* sulphuryl fluoride in #92: r2SCAN+rVV10 me* 0.72 m₀
* BaSm2Sc2O7 in #136: HSE06 (remark: 4f levels left out) computed bandgap 5.17 eV
* SrMg3Ga2 in #71: r2SCAN computed bandgap 0.00 eV
* Y2Zn2Se in #166: r2SCAN real part of the dielectric function at 633 nm -2.7, Im(ε) at 633 nm 9.0
* K2CeBr4F2 in #12: r2SCAN+rVV10 shifted to the HSE06 gap computed energy difference ΔE (absorption onset minus band gap) 0.23 eV, threshold energy for direct absorption of 10 per micrometer 2.91 eV, direct absorption coefficient at 589 nm 0.00 per μm, ideal solar cell efficiency for a 0.5 μm thick absorber with direct absorption only 12.3 %
* Co2GaGe in #123: r2SCAN volume-normalized absorption cross section of a small nanosphere in water (400–700 nm) 17 μm²/μm³, volume-normalized absorption cross section of a small nanosphere in water (700–1350 nm) 9.2 μm²/μm³
* Li3TlTiSe4 in #215: r2SCAN+rVV10 occupied Se 4p band center relative to the valence band maximum -1.30 eV
* Y3PdAu2In3 in P-62m: r2SCAN yttrium 4d occupation number per atom 2.1, EF-referenced center of mass of the occupied Y 4d partial DOS -2.41 eV, palladium 4d occupation number per atom 9.3, EF-referenced center of mass of the occupied Pd 4d partial DOS -3.35 eV, gold 5d occupation number per atom 9.5, EF-referenced center of mass of the occupied Au 5d partial DOS -5.16 eV
* Y3Au in #62: r2SCAN dNN(Y–Au) 2.92 angstrom
* Hf4Mn3Ru in #123: r2SCAN d ln M/d ln V 0.21, bulk modulus B 144 GPa
* Sr3Cu4As4 in P-3m1: r2SCAN ΔEf -0.75 eV/atom
* Y6TeSe3S2 in #12: r2SCAN fraction of daylight transmitted by a 10-nm-thick film 64 %, hyperbolic spectral bandwidth Δ(ħω) 0.00 eV, average imaginary part of the interband relative permittivity (800–2500 nm) 25